Relaxed structures from a DFT study of interstitial He at the perfect 60° dislocation in Si (Fd-3m)

They can include metastable forms and reference structures, such as a clean host or a free molecule. Learned potentials proposed many of the starting structures, and made any amorphous part.

The defect in the dipole's cell (HeSi576), relaxed in r2SCAN:
577
Lattice="18.2425 -18.9558 -1.0481 21.6862 18.9558 0.6063 0 0 15.3992" pbc="T T T"
Si 23.81 -0.403 -0.171
Si 25.943 0.449 -0.166
Si 17.627 -2.762 -0.06
Si 19.822 -16.201 0.006
Si 22.108 -15.403 0.02
Si 22.259 -5.926 0.05
Si 15.477 -3.598 0.007
Si 22.104 -3.561 -0.032
Si 24.312 -2.739 -0.011
Si 15.481 -15.433 0.062
Si 15.636 -13.082 0.131
Si 22.273 -13.034 0.07
Si 17.841 -12.251 0.086
Si 24.547 -12.271 0.111
Si 17.889 -9.892 0.105
Si 24.594 -9.876 0.108
Si 20.1 -9.086 0.081
Si 13.499 -6.833 0.144
Si 20.048 -6.723 0.051
Si 26.842 -6.649 0.123
Si 15.641 -5.951 0.086
Si 29.093 -3.303 0.141
Si 11.299 -3.18 0.142
Si 13.539 -9.151 0.172
Si 26.85 -9.075 0.168
Si 29.095 -5.758 0.187
Si 11.34 -9.881 0.34
Si 31.536 -2.633 0.345
Si 10.893 -0.931 0.33
Si 32.226 -0.323 0.433
Si 9.127 -6.143 0.48
Si 38.796 -0.426 0.508
Si 34.502 0.397 0.509
Si 6.913 -6.784 0.602
Si 9.144 -3.857 0.586
Si 34.947 2.732 0.723
Si 4.99 -2.747 0.754
Si 30.792 3.842 0.892
Si 33.024 6.769 0.876
Si 5.436 -0.412 0.967
Si 7.71 0.309 1.037
Si 1.146 0.411 0.971
Si 30.809 6.128 0.999
Si 8.401 2.619 1.132
Si 28.596 9.867 1.139
Si 29.042 0.922 1.165
Si 28.637 3.17 1.345
Si 10.842 3.289 1.342
Si 10.841 5.742 1.296
Si 26.436 6.819 1.338
Si 13.087 9.059 1.315
Si 26.397 9.137 1.308
Si 24.302 13.068 1.347
Si 17.676 5.911 1.434
Si 24.294 5.939 1.398
Si 13.094 6.633 1.36
Si 19.888 6.709 1.433
Si 19.836 9.072 1.4
Si 15.343 9.861 1.373
Si 22.047 9.877 1.376
Si 22.096 12.236 1.393
Si 15.39 12.256 1.369
Si 17.664 13.02 1.41
Si 24.457 15.419 1.416
Si 15.622 2.724 1.497
Si 22.307 2.748 1.547
Si 17.83 3.546 1.517
Si 24.456 3.587 1.481
Si 17.831 15.388 1.458
Si 20.117 16.187 1.472
Si 13.976 -0.458 1.675
Si 20.533 -0.414 1.732
Si 16.114 0.387 1.665
Si 22.708 0.406 1.744
Si 27.182 -0.29 1.769
Si 18.757 -15.4 1.943
Si 18.755 -3.569 1.881
Si 25.543 -3.497 1.946
Si 14.376 -2.809 1.926
Si 20.939 -2.761 1.871
Si 16.52 -16.238 1.965
Si 18.929 -13.039 2
Si 21.167 -12.238 1.995
Si 21.219 -9.87 2.005
Si 16.795 -9.099 2.035
Si 23.457 -9.081 2.023
Si 16.737 -6.745 2.011
Si 23.42 -6.701 1.986
Si 18.921 -5.929 1.968
Si 25.654 -5.883 2.024
Si 12.364 -3.908 2.046
Si 27.784 -2.606 2.003
Si 14.575 -12.263 2.065
Si 14.611 -9.926 2.094
Si 27.974 -9.922 2.111
Si 30.228 -6.62 2.136
Si 12.435 -6.19 2.121
Si 32.518 -5.881 2.242
Si 10.236 -9.163 2.303
Si 32.638 -3.494 2.278
Si 34.987 -2.762 2.343
Si 31.173 0.713 2.259
Si 10.23 -6.863 2.365
Si 35.5 -0.431 2.43
Si 8.125 -2.952 2.546
Si 37.771 0.38 2.45
Si 5.864 -5.963 2.55
Si 5.938 -3.637 2.647
Si 33.956 3.614 2.666
Si 10.846 -0.899 2.775
Si 31.752 2.938 2.758
Si 34.055 5.944 2.772
Si 2.191 -0.399 2.895
Si 4.479 0.405 2.935
Si 8.569 -0.67 2.958
Si 4.953 2.742 2.993
Si 29.715 6.829 2.974
Si 29.697 9.132 3.035
Si 7.3 3.464 3.059
Si 7.42 5.856 3.093
Si 27.548 6.053 3.245
Si 9.709 6.598 3.198
Si 11.962 9.902 3.221
Si 25.308 9.937 3.226
Si 12.15 2.623 3.323
Si 14.286 5.876 3.307
Si 16.521 6.691 3.346
Si 23.189 6.729 3.321
Si 16.482 9.071 3.308
Si 23.136 9.083 3.295
Si 18.721 9.859 3.325
Si 18.773 12.227 3.333
Si 25.344 12.262 3.258
Si 21.013 13.028 3.329
Si 25.557 2.799 3.422
Si 14.396 3.493 3.385
Si 27.642 3.729 3.376
Si 21.006 5.917 3.365
Si 21.19 15.388 3.386
Si 23.433 16.219 3.369
Si 12.69 0.305 3.503
Si 18.992 2.747 3.465
Si 21.174 3.558 3.451
Si 17.22 -0.425 3.633
Si 19.382 0.4 3.628
Si 23.924 -0.39 3.688
Si 26.09 0.49 3.693
Si 22.109 -3.554 3.817
Si 17.634 -2.768 3.797
Si 24.324 -2.738 3.841
Si 19.822 -16.197 3.857
Si 15.466 -15.432 3.898
Si 22.104 -15.395 3.869
Si 22.272 -13.029 3.919
Si 17.84 -12.252 3.933
Si 20.101 -9.085 3.929
Si 20.05 -6.72 3.897
Si 15.64 -5.957 3.941
Si 22.263 -5.922 3.898
Si 15.488 -3.603 3.852
Si 11.221 -2.999 3.856
Si 15.63 -13.078 3.97
Si 24.545 -12.267 3.958
Si 17.889 -9.891 3.953
Si 24.593 -9.874 3.956
Si 26.848 -9.075 4.016
Si 13.512 -6.873 4.048
Si 26.839 -6.65 3.971
Si 29.089 -5.762 4.031
Si 29.08 -3.311 3.982
Si 13.543 -9.183 4.052
Si 11.337 -9.905 4.195
Si 31.505 -2.639 4.184
Si 32.062 -0.303 4.197
Si 9.136 -6.097 4.318
Si 34.406 0.409 4.319
Si 6.922 -6.756 4.444
Si 9.136 -3.798 4.41
Si 38.808 -0.432 4.36
Si 5.015 -2.748 4.62
Si 34.924 2.734 4.557
Si 33.015 6.743 4.734
Si 1.135 0.417 4.814
Si 30.802 3.786 4.767
Si 5.536 -0.423 4.857
Si 30.801 6.084 4.86
Si 7.88 0.288 4.975
Si 8.433 2.625 4.993
Si 28.599 9.892 4.983
Si 26.423 6.861 5.134
Si 26.393 9.171 5.129
Si 10.857 3.297 5.2
Si 10.848 5.747 5.15
Si 24.295 5.944 5.242
Si 13.098 6.636 5.211
Si 13.088 9.061 5.166
Si 15.344 9.86 5.225
Si 22.048 9.878 5.228
Si 22.097 12.238 5.246
Si 15.392 12.252 5.221
Si 24.308 13.064 5.209
Si 15.611 2.724 5.344
Si 28.716 2.989 5.326
Si 24.447 3.59 5.333
Si 17.673 5.908 5.285
Si 19.886 6.706 5.286
Si 19.836 9.071 5.252
Si 17.666 13.015 5.261
Si 17.835 15.38 5.308
Si 24.473 15.418 5.28
Si 20.118 16.183 5.32
Si 22.301 2.754 5.389
Si 17.826 3.54 5.368
Si 13.843 -0.504 5.498
Si 16.009 0.376 5.5
Si 20.551 -0.414 5.561
Si 22.714 0.411 5.556
Si 18.761 -3.572 5.734
Si 20.943 -2.761 5.721
Si 27.246 -0.318 5.683
Si 16.507 -16.233 5.807
Si 18.75 -15.403 5.791
Si 18.925 -13.042 5.85
Si 21.165 -12.241 5.847
Si 23.416 -6.705 5.837
Si 18.93 -5.93 5.818
Si 12.292 -3.739 5.809
Si 25.54 -3.508 5.798
Si 14.379 -2.812 5.764
Si 14.594 -12.276 5.92
Si 21.216 -9.873 5.856
Si 16.801 -9.096 5.886
Si 23.455 -9.085 5.873
Si 16.746 -6.742 5.862
Si 12.387 -6.064 5.938
Si 25.651 -5.891 5.876
Si 27.787 -2.637 5.86
Si 14.629 -9.95 5.954
Si 27.975 -9.917 5.961
Si 30.229 -6.613 5.984
Si 10.24 -9.145 6.144
Si 32.518 -5.87 6.087
Si 32.639 -3.479 6.118
Si 10.221 -6.842 6.205
Si 34.987 -2.756 6.184
Si 35.469 -0.42 6.238
Si 31.372 0.657 6.21
Si 37.755 0.384 6.28
Si 5.882 -5.958 6.407
Si 8.186 -2.951 6.419
Si 29.094 0.886 6.399
Si 5.982 -3.628 6.511
Si 34.001 3.623 6.53
Si 31.814 2.938 6.63
Si 34.073 5.95 6.627
Si 2.17 -0.394 6.726
Si 4.439 0.417 6.745
Si 4.952 2.748 6.834
Si 29.707 6.851 6.813
Si 8.77 -0.727 6.915
Si 7.299 3.479 6.9
Si 7.419 5.866 6.938
Si 29.7 9.151 6.875
Si 9.708 6.605 7.046
Si 27.573 3.896 7.137
Si 27.501 6.178 7.06
Si 23.142 9.084 7.146
Si 11.963 9.907 7.07
Si 25.325 9.912 7.087
Si 25.362 12.249 7.115
Si 12.152 2.592 7.181
Si 14.393 3.483 7.239
Si 14.283 5.868 7.159
Si 21.014 5.915 7.216
Si 16.517 6.686 7.197
Si 23.198 6.731 7.172
Si 16.48 9.066 7.158
Si 18.718 9.856 7.176
Si 18.77 12.224 7.184
Si 21.009 13.025 7.179
Si 21.182 15.385 7.235
Si 23.418 16.224 7.212
Si 18.996 2.747 7.314
Si 25.56 2.796 7.258
Si 21.18 3.555 7.304
Si 17.221 -0.42 7.448
Si 12.753 0.278 7.426
Si 23.824 -0.401 7.523
Si 19.397 0.399 7.457
Si 25.962 0.447 7.511
Si 17.627 -2.762 7.64
Si 19.822 -16.201 7.706
Si 22.108 -15.403 7.72
Si 22.26 -5.926 7.749
Si 15.478 -3.598 7.707
Si 22.105 -3.56 7.667
Si 24.313 -2.739 7.687
Si 15.484 -15.432 7.761
Si 15.637 -13.081 7.831
Si 22.273 -13.034 7.769
Si 17.843 -12.25 7.785
Si 24.547 -12.271 7.811
Si 17.89 -9.891 7.804
Si 24.594 -9.876 7.808
Si 20.101 -9.086 7.78
Si 13.5 -6.833 7.843
Si 20.048 -6.723 7.75
Si 26.843 -6.649 7.822
Si 15.641 -5.951 7.786
Si 29.094 -3.304 7.839
Si 11.299 -3.179 7.842
Si 13.54 -9.151 7.872
Si 26.85 -9.075 7.867
Si 29.096 -5.758 7.885
Si 11.341 -9.88 8.04
Si 31.539 -2.633 8.045
Si 10.893 -0.931 8.03
Si 32.244 -0.325 8.122
Si 9.127 -6.143 8.18
Si 38.796 -0.426 8.207
Si 34.515 0.397 8.206
Si 6.913 -6.783 8.302
Si 9.144 -3.857 8.286
Si 34.951 2.734 8.422
Si 4.99 -2.747 8.454
Si 30.793 3.847 8.589
Si 33.025 6.77 8.576
Si 5.435 -0.412 8.666
Si 7.71 0.309 8.737
Si 1.146 0.412 8.67
Si 30.809 6.132 8.697
Si 29.057 0.917 8.836
Si 8.401 2.619 8.832
Si 28.596 9.867 8.839
Si 28.64 3.163 9.038
Si 10.842 3.289 9.041
Si 10.841 5.742 8.996
Si 26.437 6.818 9.038
Si 13.087 9.059 9.014
Si 26.397 9.137 9.008
Si 24.301 13.068 9.048
Si 17.677 5.911 9.133
Si 24.295 5.936 9.097
Si 13.094 6.633 9.059
Si 19.888 6.709 9.132
Si 19.836 9.072 9.1
Si 15.343 9.86 9.073
Si 22.047 9.877 9.076
Si 22.096 12.237 9.093
Si 15.39 12.255 9.068
Si 17.664 13.02 9.11
Si 24.457 15.419 9.116
Si 15.622 2.724 9.196
Si 22.31 2.748 9.245
Si 17.83 3.546 9.217
Si 24.459 3.584 9.178
Si 17.832 15.388 9.157
Si 20.118 16.187 9.171
Si 13.976 -0.458 9.375
Si 20.539 -0.413 9.43
Si 16.114 0.387 9.364
Si 22.716 0.406 9.439
Si 27.189 -0.289 9.454
Si 18.757 -15.4 9.643
Si 18.756 -3.568 9.581
Si 25.541 -3.499 9.643
Si 14.376 -2.809 9.626
Si 20.94 -2.761 9.571
Si 16.521 -16.238 9.665
Si 18.929 -13.039 9.7
Si 21.167 -12.238 9.695
Si 21.219 -9.871 9.705
Si 16.796 -9.098 9.735
Si 23.457 -9.081 9.722
Si 16.738 -6.744 9.711
Si 23.419 -6.701 9.686
Si 18.922 -5.929 9.667
Si 25.653 -5.884 9.723
Si 12.364 -3.908 9.746
Si 27.781 -2.614 9.698
Si 14.578 -12.26 9.764
Si 14.612 -9.924 9.793
Si 27.974 -9.922 9.811
Si 30.229 -6.622 9.835
Si 12.435 -6.19 9.821
Si 32.519 -5.882 9.941
Si 31.202 0.726 9.935
Si 10.236 -9.164 10.003
Si 32.641 -3.496 9.976
Si 34.988 -2.762 10.042
Si 10.23 -6.863 10.065
Si 35.503 -0.431 10.131
Si 8.125 -2.952 10.246
Si 37.772 0.38 10.151
Si 5.864 -5.963 10.251
Si 5.938 -3.637 10.347
Si 33.962 3.618 10.365
Si 10.846 -0.899 10.475
Si 31.758 2.947 10.454
Si 34.058 5.947 10.471
Si 2.19 -0.399 10.595
Si 4.478 0.405 10.635
Si 8.568 -0.67 10.658
Si 4.953 2.742 10.693
Si 29.715 6.828 10.674
Si 29.697 9.131 10.735
Si 7.299 3.464 10.759
Si 7.42 5.855 10.792
Si 27.55 6.047 10.943
Si 9.708 6.598 10.897
Si 11.962 9.9 10.92
Si 25.308 9.936 10.926
Si 12.15 2.623 11.022
Si 14.286 5.876 11.006
Si 16.521 6.691 11.045
Si 23.19 6.727 11.02
Si 16.482 9.071 11.008
Si 23.136 9.082 10.994
Si 18.721 9.859 11.025
Si 18.773 12.227 11.032
Si 25.344 12.262 10.958
Si 21.013 13.028 11.029
Si 25.557 2.796 11.121
Si 14.396 3.493 11.085
Si 21.175 3.557 11.15
Si 27.645 3.72 11.072
Si 21.007 5.916 11.064
Si 21.189 15.389 11.086
Si 23.433 16.22 11.069
Si 12.69 0.304 11.203
Si 18.993 2.747 11.164
Si 17.222 -0.425 11.332
Si 19.385 0.4 11.325
Si 23.928 -0.39 11.386
Si 26.095 0.489 11.393
Si 22.11 -3.554 11.516
Si 17.635 -2.768 11.496
Si 24.325 -2.739 11.54
He 29.183 -0.502 11.529
Si 19.822 -16.198 11.557
Si 15.467 -15.432 11.598
Si 22.104 -15.395 11.569
Si 22.271 -13.03 11.618
Si 17.84 -12.252 11.633
Si 20.101 -9.085 11.629
Si 20.05 -6.72 11.597
Si 15.64 -5.958 11.641
Si 22.263 -5.922 11.597
Si 15.488 -3.603 11.552
Si 11.221 -3 11.555
Si 15.63 -13.077 11.669
Si 24.544 -12.268 11.658
Si 17.889 -9.891 11.653
Si 24.591 -9.876 11.656
Si 26.847 -9.078 11.716
Si 13.512 -6.873 11.748
Si 26.836 -6.654 11.671
Si 29.087 -5.774 11.734
Si 29.076 -3.333 11.682
Si 13.543 -9.184 11.752
Si 11.337 -9.906 11.895
Si 31.506 -2.643 11.881
Si 32.07 -0.299 11.889
Si 9.136 -6.097 12.018
Si 34.409 0.41 12.021
Si 6.922 -6.757 12.144
Si 9.136 -3.799 12.11
Si 38.807 -0.432 12.062
Si 5.015 -2.748 12.32
Si 34.924 2.736 12.257
Si 33.014 6.741 12.434
Si 1.134 0.417 12.514
Si 30.8 3.781 12.467
Si 5.536 -0.423 12.557
Si 30.8 6.08 12.56
Si 7.88 0.288 12.675
Si 8.433 2.625 12.693
Si 28.599 9.891 12.683
Si 26.425 6.857 12.832
Si 26.394 9.168 12.827
Si 10.857 3.297 12.9
Si 10.847 5.747 12.85
Si 24.296 5.943 12.941
Si 13.098 6.635 12.911
Si 13.088 9.06 12.865
Si 15.344 9.859 12.924
Si 22.048 9.877 12.927
Si 22.097 12.238 12.945
Si 15.392 12.252 12.921
Si 24.307 13.064 12.909
Si 15.612 2.724 13.044
Si 28.715 2.981 13.028
Si 24.447 3.588 13.033
Si 17.673 5.907 12.985
Si 19.886 6.706 12.985
Si 19.836 9.071 12.952
Si 17.666 13.015 12.96
Si 17.834 15.381 13.008
Si 24.472 15.418 12.979
Si 20.117 16.183 13.02
Si 22.301 2.753 13.088
Si 17.827 3.54 13.067
Si 13.844 -0.504 13.197
Si 16.01 0.376 13.199
Si 20.551 -0.414 13.26
Si 22.714 0.41 13.254
Si 18.761 -3.572 13.434
Si 20.943 -2.762 13.42
Si 27.22 -0.313 13.416
Si 16.506 -16.234 13.508
Si 18.749 -15.403 13.491
Si 18.924 -13.043 13.55
Si 21.164 -12.242 13.546
Si 23.415 -6.706 13.537
Si 18.93 -5.931 13.518
Si 12.292 -3.739 13.509
Si 25.539 -3.508 13.499
Si 14.379 -2.812 13.464
Si 14.592 -12.277 13.62
Si 21.216 -9.873 13.556
Si 16.8 -9.097 13.586
Si 23.454 -9.086 13.573
Si 16.746 -6.742 13.562
Si 12.387 -6.064 13.637
Si 25.65 -5.891 13.577
Si 27.785 -2.636 13.562
Si 14.628 -9.951 13.653
Si 27.974 -9.918 13.661
Si 30.229 -6.616 13.686
Si 10.239 -9.146 13.843
Si 32.517 -5.87 13.786
Si 32.638 -3.477 13.817
Si 10.221 -6.843 13.904
Si 34.986 -2.756 13.885
Si 35.464 -0.42 13.943
Si 31.358 0.65 13.91
Si 37.752 0.384 13.982
Si 5.882 -5.958 14.106
Si 8.186 -2.951 14.119
Si 29.079 0.886 14.13
Si 5.982 -3.628 14.211
Si 33.996 3.62 14.23
Si 31.809 2.931 14.331
Si 34.072 5.947 14.327
Si 2.17 -0.395 14.426
Si 4.439 0.417 14.445
Si 4.952 2.748 14.534
Si 29.707 6.847 14.513
Si 8.77 -0.727 14.615
Si 7.299 3.479 14.599
Si 7.418 5.866 14.637
Si 29.7 9.148 14.575
Si 9.708 6.604 14.746
Si 27.571 3.892 14.837
Si 27.501 6.175 14.76
Si 23.142 9.084 14.845
Si 11.963 9.905 14.771
Si 25.326 9.911 14.786
Si 25.362 12.248 14.814
Si 12.152 2.592 14.881
Si 14.393 3.483 14.938
Si 14.283 5.868 14.858
Si 21.014 5.915 14.915
Si 16.517 6.686 14.896
Si 23.198 6.731 14.871
Si 16.479 9.066 14.858
Si 18.717 9.856 14.875
Si 18.77 12.224 14.884
Si 21.009 13.025 14.879
Si 21.182 15.385 14.934
Si 23.418 16.224 14.912
Si 18.995 2.747 15.014
Si 25.556 2.798 14.962
Si 21.179 3.554 15.003
Si 17.22 -0.42 15.147
Si 12.753 0.278 15.126
Si 19.396 0.399 15.156
